Computed values

* H-terminated Si(001)-(2×1) except at the reaction site, reaction Ge2H6(g) → Ge2H5* + H* (dissociative adsorption; Ge2H5 goes to the Ge atom and H to the Si atom) at the two atoms of one dimer (bare Si and bare Ge), 2.36 nm² cell: r2SCAN+rVV10 formed Ge-Ge bond length in the final state (FS) 2.43 Å, bond distance of the new H-Si bond in the product state 1.49 Å